Crystal	Space group	Case	Functional	Remark	Result
Al<sub>3</sub>CuAg<sub>2</sub>W<sub>2</sub>	P4mm	-	optB86b-vdW	-	N(E) within ~0.4 eV of E<sub>F</sub> 0.602 states/eV per atom
Zn3Al3Ga2	R-3m	-	WC	-	N(E) within ~0.4 eV of E<sub>F</sub> 0.326 states/eV per atom
FeMn<sub>7</sub>	Fm-3m	neutral missing iron atom (v<sub>Fe</sub>), 32 atoms per supercell	r2SCAN meta-GGA	-	N(E) within ~0.4 eV of E<sub>F</sub> 0.751 states/eV per atom; spin polarization near E<sub>F</sub> -55.74 %; total magnetic moment per cell 115.3 μ_B; maximum local spin moment 3.801 μ_B
V<sub>2</sub>Ta<sub>3</sub>C<sub>5</sub>	R-3m	-	optB88-vdW	-	N(E) within ~0.4 eV of E<sub>F</sub> 0.447 states/eV per atom
Bi<sub>2</sub>Rh<sub>3</sub>S<sub>2</sub>	R-3m	manganese-for-rhodium substitution (Mn<sub>Rh</sub>), 1 out of 12	DFT (PBEsol)	-	N(E) within ~0.4 eV of E<sub>F</sub> 0.511 states/eV per atom; spin polarization near E<sub>F</sub> -3.46 %; maximum local spin moment 2.940 μ_B
EuGe2-type BaSi<sub>2</sub>	-	calcium-for-barium substitution (Ca<sub>Ba</sub>), doped with 11.1% calcium	r2SCAN meta-GGA	-	N(E) within ~0.4 eV of E<sub>F</sub> 0.264 states/eV per atom
TiHfSb	P4/nmm	neutral missing hafnium atom (v<sub>Hf</sub>), 24 atoms per supercell	DFT-LDA	-	N(E) within ~0.4 eV of E<sub>F</sub> 0.763 states/eV per atom
ScSbSeTe<sub>2</sub>	C2/m	-	HSE06+D3(BJ)	-	N(E) within ~0.4 eV of E<sub>F</sub> 0.119 states/eV per atom
Al<sub>4</sub>Au<sub>8</sub>Ca	C2/m	neutral interstitial aluminum (Al<sub>i</sub>), 26 atoms per supercell	r²SCAN+SOC	-	N(E) within ~0.4 eV of E<sub>F</sub> 0.285 states/eV per atom
GeSiCSn	Pm	neutral missing tin atom (v<sub>Sn</sub>) (site 1 of 2), 32 atoms per supercell	r²SCAN+SOC	-	N(E) within ~0.4 eV of E<sub>F</sub> 0.114 states/eV per atom
MgMnSn	P4/nmm	Zn substituting for Mg, 1 in 8	HSEsol	-	N(E) within ~0.4 eV of E<sub>F</sub> 0.277 states/eV per atom; spin polarization near E<sub>F</sub> -17.75 %; total magnetic moment per cell 33.2 μ_B; maximum local spin moment 4.326 μ_B
PtIn2	Fm-3m	Ta substituting for In, 3.12% Ta	r²SCAN-L	doubtful: the k-mesh, or the interpolation on it, may be too coarse	N(E) within ~0.4 eV of E<sub>F</sub> 0.376 states/eV per atom
CoRh<sub>3</sub>Ru<sub>3</sub>	R3m	copper-for-ruthenium substitution (Cu<sub>Ru</sub>) (site 3 of 3), doped with 8.33% copper	r2SCAN meta-GGA	-	N(E) within ~0.4 eV of E<sub>F</sub> 1.123 states/eV per atom; spin polarization near E<sub>F</sub> -8.22 %; total magnetic moment per cell 13.07 μ_B; maximum local spin moment 2.182 μ_B
In<sub>2</sub>V<sub>4</sub>CN	P-3m1	silicon-for-carbon substitution (Si<sub>C</sub>), 1 out of 4	DFT (PBEsol)	-	N(E) within ~0.4 eV of E<sub>F</sub> 0.805 states/eV per atom
Al<sub>4</sub>Ni<sub>2</sub>RhRu	P4/mmm	-	PBEsol+SOC	-	N(E) within ~0.4 eV of E<sub>F</sub> 0.446 states/eV per atom
V6WO12	R-3	-	r²SCAN+D3(BJ)-ATM	-	N(E) within ~0.4 eV of E<sub>F</sub> 0.297 states/eV per atom; spin polarization near E<sub>F</sub> 99.88 %; maximum local spin moment 1.597 μ_B
RhCu8	I4/mmm	Ag substituting for Cu (next to 10 Cu and 2 Rh), 1 in 24	DFT (PBEsol)	-	N(E) within ~0.4 eV of E<sub>F</sub> 0.483 states/eV per atom
Sc<sub>4</sub>BBrCl<sub>4</sub>	C2/m	neutral missing scandium atom (v<sub>Sc</sub>) (next to 2 B, 2 Br and 2 Cl), 30 atoms per supercell	HSE06 hybrid DFT	-	N(E) within ~0.4 eV of E<sub>F</sub> 0.199 states/eV per atom
Mg5Pd4Ni	P4/mmm	Co substituting for Pd (next to 8 Mg, 1 Ni and 5 Pd), 1 in 16	r2SCAN meta-GGA	-	N(E) within ~0.4 eV of E<sub>F</sub> 0.367 states/eV per atom
W<sub>2</sub>Si	I4/mcm	tin-for-silicon substitution (Sn<sub>Si</sub>), 1 out of 8	rSCAN	-	N(E) within ~0.4 eV of E<sub>F</sub> 0.554 states/eV per atom
TiNb3C2N2	R3m	-	HSE12	-	N(E) within ~0.4 eV of E<sub>F</sub> 0.228 states/eV per atom
Ni<sub>4</sub>Mg<sub>2</sub>C	I4<sub>1</sub>/amd	-	BLYP	-	N(E) within ~0.4 eV of E<sub>F</sub> 0.525 states/eV per atom
B3NPAs	Cm	-	HSE06 hybrid DFT	-	N(E) within ~0.4 eV of E<sub>F</sub> 0.044 states/eV per atom
CoIr<sub>2</sub>V	P4/mmm	neutral missing iridium atom (Va<sub>Ir</sub>), 32 atoms per supercell	HISS	-	N(E) within ~0.4 eV of E<sub>F</sub> 0.346 states/eV per atom